With r2SCAN, we obtain for CaPdAuAg (space group I4̄m2) a basal-plane ρe-ph at 300 K of 7.383 μΩ cm, an e-ph resistivity at 300 K (I ∥ c) of 6.092 μΩ cm, an electron-phonon coupling strength λ of 0.173 and a mean free path of electrons at 300 K of 22.86 nm.
With r2SCAN, we obtain for ZrTi₃N₄O₂ (space group Amm2) an enthalpy of formation of -2.20 eV per atom.
With PBEsol, we obtain for MgRhZn (space group Imma) a lowest ω_opt(Γ) (< 0 if imaginary) of 53.08 cm-1, an electron-phonon coupling strength λ of 0.260 and a mean free path of electrons at 300 K of 13.44 nm.
With MACE-MPA-0 (machine-learned potential), we obtain for MoSi2-type Cr₂Al ((110) in-plane biaxial strain of -1.6%) a lowest ω_opt(Γ) (< 0 if imaginary) of 175.7 cm-1.
With r2SCAN, we obtain for Ti3MoRu4 (space group Pmmm) a density of states within about 0.2 eV of the Fermi energy of 0.746 states/eV per atom.
Calculations on AlN (aluminum nitride) (space group R3m) with r2SCAN yield a relative energy vs. the wurtzite polymorph of 15.00 meV atom⁻¹.
With PBEsol+SOC, we obtain for TiNbMo4 (space group F-43m) a theoretical energy band gap of 0.00 eV.
With WC, we obtain for Pt₃Se₂ (space group R32) a theoretical energy band gap of 0.00 eV.